At the DD-r²SCAN level, a Sr atom occupying a La lattice site (Sr<sub>La</sub>) in rhombohedral perovskite lanthanum aluminate (minimum-energy configuration at every charge state) (remark: rough, as the host's stress is far from linear; not checked against measurements) shows a V<sub>rel</sub> (q = -1, E<sub>F</sub> = VBM) of 0.1 Å3, a relaxation volume in charge state -1 with the Fermi level at the conduction band minimum of 1.4 Å3, a dE_f/dε_∥ ((001) biaxial strain, tension positive, charge state -1, E<sub>F</sub> = E<sub>VBM</sub>) of 13 meV/% and a formation energy strain slope, uniaxial tension ∥ [100], q = -1, E<sub>F</sub> − E<sub>VBM</sub> = 0 of 3 meV/%.

According to DD-r²SCAN, a N–N defect pair (N<sub>O</sub>–N<sub>O</sub>) in sinoite (disilicon dinitride oxide) (minimum-energy configuration at every charge state) (remark: not checked against measurements) has a V<sub>rel</sub> (q = +2, E<sub>F</sub> = VBM) of 8.9 Å3, a relaxation volume in charge state +2 with the Fermi level at the conduction band minimum of 29.2 Å3, a dE_f/dε_∥ ((001) biaxial strain, tension positive, charge state +2, E<sub>F</sub> = E<sub>VBM</sub>) of -144 meV/% and a formation energy strain slope, uniaxial tension ∥ [100], q = +2, E<sub>F</sub> − E<sub>VBM</sub> = 0 of 42 meV/%.

At the DD-r²SCAN level, Zr on Y's site next to Zr on Y's site in cubic Y2O3 (Ia-3) (in its lowest form at each charge) (remark: the pair may not be bound; not checked against measurements) shows a V<sub>rel</sub> (q = +2, E<sub>F</sub> = VBM) of -14.0 Å3, a relaxation volume in charge state +2 with the Fermi level at the conduction band minimum of -4.6 Å3, a (dE_f/dε_∥)_min over orientations, (001) biaxial strain, tension positive, q = +2, E<sub>F</sub> = E<sub>VBM</sub> of 131 meV/%, an upper bound over defect orientations of the formation energy change per unit tensile biaxial strain in the (001) plane, charge +2, Fermi level at VBM of 140 meV/%, a strain sensitivity of the defect formation energy under [110] uniaxial tensile stress, signed minimum over orientations (q = +2, Fermi level at VBM) of 38 meV/% and a maximum strain derivative of the defect formation energy over orientations, uniaxial tension along [110], charge state +2, Fermi level at the VBM of 68 meV/%.

At the HSE06 level, P on Si's site next to a vacancy of Si in 3C-SiC (F-43m) (in its lowest form at each charge) (remark: the spin is unsure; not checked against measurements) shows a relaxation volume of the defect with charge 0 of -0.2 Å3, a (dE_f/dε_∥)_min over orientations, (001) biaxial strain, tension positive, q = 0 of -14 meV/%, an upper bound over defect orientations of the formation energy change per unit tensile biaxial strain in the (001) plane, defect charge 0 of 14 meV/%, a strain derivative of the defect formation energy for uniaxial stress along [110] (tensile strain positive), charge state 0, minimum over defect orientations of -17 meV/% and a dE_f/dε for uniaxial stress ∥ [110] (ε > 0 in tension, q = 0, max. over orientations) of 9 meV/%.

At the r²SCAN level, C<sub>i</sub> diffusion in cubic gold (Fm-3m, No. 225) (at the highest-energy saddle point for 3D diffusion, C coordinated by 3 Au) (remark: rough, from a coarse k-mesh) shows a V<sub>rel</sub> of 11.4 Å3.

According to r²SCAN, F on O's site next to Y on Al's site in α-Al2O3 (R-3c) (in its lowest form at each charge) (remark: not checked against measurements) has a V<sub>rel</sub> (q = +1, E<sub>F</sub> = VBM) of 14.3 Å3, a relaxation volume in charge state +1 with the Fermi level at the conduction band minimum of 22.2 Å3, a dE_f/dε_∥ ((001) biaxial strain, tension positive, charge state +1, E<sub>F</sub> = E<sub>VBM</sub>) of -381 meV/%, a strain sensitivity of the defect formation energy under [100] uniaxial tensile stress, signed minimum over orientations (q = +1, Fermi level at VBM) of -150 meV/% and a maximum strain derivative of the defect formation energy over orientations, uniaxial tension along [100], charge state +1, Fermi level at the VBM of -118 meV/%.

At the r²SCAN level, a C–vacancy defect pair (C<sub>i</sub>–Vac<sub>Sc</sub>) in cubic Al2 Sc1 (Fd-3m, No. 227) (remark: a host atom left its site as it relaxed; only metastable, as the same atoms are lower as a pair) shows a relaxation volume V<sub>rel</sub> calculated with a supercell of 192 lattice sites of 6.5 Å3, a shortest defect–Al distance of 2.06 Å and a C–vacancy-centre distance of 1.64 Å.

At the PBEsol level, interstitial Fe in wurtzite ZnO (P63mc) (in the lowest form on its migration path) (remark: a rival form or path lies close; not checked against measurements) shows a V<sub>rel</sub> (q = +2, E<sub>F</sub> = VBM) of 16.5 Å3 and a relaxation volume in charge state +2 with the Fermi level at the conduction band minimum of 19.6 Å3.

According to r²SCAN, C<sub>i</sub> diffusion in hexagonal palladium silicide (P-62m, No. 189) (highest saddle point along the three-dimensional migration path, C adjacent to 2 Si and 3 Pd) (remark: rough, from a coarse k-mesh) has a V<sub>rel</sub> of 10.7 Å3.

According to DD-r²SCAN, a Be–S defect pair (Be<sub>Ga</sub>–S<sub>As</sub>) in zinc-blende gallium arsenide (F-43m, No. 216) (minimum-energy configuration at every charge state) has a relaxation volume of the defect with charge 0 of -15.9 Å3, a dE_f/dε for biaxial strain in the (001) plane, tension positive, q = 0 of 85 meV/% and a slope of defect formation energy vs. axial tensile strain, uniaxial stress in the [110] direction, q = 0 of 42 meV/%.

At the r²SCAN level, interstitial O in RuTi (Pm-3m) (most stable site, O next to 2 Ru and 4 Ti) (remark: rough, from a coarse k-mesh) shows a V<sub>rel</sub> of 9.0 Å3.

At the r²SCAN level, W on Ru's site at the antiphase boundary on (110) in RuAl (Pm-3m) (with a shift of 1/2[1-11], after sliding sideways from the ideal structure) shows a relaxation volume far from the fault of 5.3 Å3.

According to DD-r²SCAN, a C–N defect pair (C<sub>Si</sub>–N<sub>O</sub>) in alpha-quartz silica (P3<sub>2</sub>21, No. 154) (minimum-energy configuration at every charge state) (remark: not checked against measurements) has a V<sub>rel</sub> (q = -1, E<sub>F</sub> = VBM) of -24.5 Å3, a relaxation volume in charge state -1 with the Fermi level at the conduction band minimum of -45.1 Å3, a dE_f/dε_∥ ((001) biaxial strain, tension positive, charge state -1, E<sub>F</sub> = E<sub>VBM</sub>) of 88 meV/%, a strain sensitivity of the defect formation energy under [100] uniaxial tensile stress, signed minimum over orientations (q = -1, Fermi level at VBM) of 8 meV/% and a maximum strain derivative of the defect formation energy over orientations, uniaxial tension along [100], charge state -1, Fermi level at the VBM of 53 meV/%.

At the HSE06 level, In on Sn's site next to In on Sn's site in rutile SnO2 (P42/mnm) (in its lowest form at each charge) (remark: the pair may not be bound; not checked against measurements) shows a V<sub>rel</sub> (q = -2, E<sub>F</sub> = VBM) of 10.2 Å3, a relaxation volume in charge state -2 with the Fermi level at the conduction band minimum of -7.4 Å3, a dE_f/dε_∥ ((001) biaxial strain, tension positive, charge state -2, E<sub>F</sub> = E<sub>VBM</sub>) of -149 meV/% and a formation energy strain slope, uniaxial tension ∥ [100], q = -2, E<sub>F</sub> − E<sub>VBM</sub> = 0 of -31 meV/%.

According to PBEsol, interstitial Si in BN (F-43m) (in the lowest form on its migration path) (remark: not checked against measurements) has a relaxation volume of the defect with charge 0 of 17.7 Å3.

At the r²SCAN level, B trapped at a vacancy of Mo in MoSi2 (I4/mmm) (B next to 4 Si and 3 Mo) (remark: rough, from a coarse k-mesh) shows a V<sub>rel</sub> of 4.1 Å3.